Calculated properties

V_O–H complex near the Si(001)/HfO₂ interface, 0.3 Å into the amorphous HfO2 from interface 1, the upper (001) face of Si against HfO2 / DFT-HSE06 (remark: one site in one model; the defect moves or rebonds away from this site; a nearby site is lower; the passivant doesn't stay bonded at the defect; its depth differs with its charge; not checked against measurements) / binding energy (positive if bound) relative to interstitial H 6.9 Å into the amorphous HfO2 (Fermi level at the CBM of Si) 0.14 eV